Calculations on 2H-silver with RPBE (remark: doubtful: it includes the strain energy of another functional's geometry) yield an energy relative to fcc of 4.40 meV atom⁻¹.

Calculations on cubic nickel (space group Im-3m) with MACE-MPA-0 (machine-learned potential) yield an energy relative to fcc of 85.16 meV atom⁻¹.

With GFN1-xTB (tight binding), we obtain for hcp Pt (space group P63/mmc) (remark: doubtful: it relaxed to a cell whose proportions differ from the given one's by over 8%) an energy relative to fcc of -32.31 meV atom⁻¹.

With SevenNet-0 (machine-learned potential), we obtain for Pd (space group Im-3m) an energy relative to fcc of 34.64 meV atom⁻¹.

Calculations on body-centered cubic iridium with MACE-MPA-0 (machine-learned potential) yield an energy relative to fcc of 619.5 meV atom⁻¹.

Calculations on orthorhombic aluminum (space group Cmcm) with PBEsol (remark: doubtful: it includes the strain energy of another functional's geometry) yield an energy relative to fcc of 89.76 meV atom⁻¹.

With LDA, we obtain for bcc calcium (remark: doubtful: it includes the strain energy of another functional's geometry) an energy relative to fcc of 10.93 meV atom⁻¹.